Pb2Ge3Se5 (space group R-3m, no. 166) / PET-MAD-S 1.6 (machine-learned potential) (remark: without LO-TO splitting) / highest optical phonon frequency at Γ 203 1/cm
VCoSi (space group P-62m) / MACE-MPA-0 (machine-learned potential) / K0 198 GPa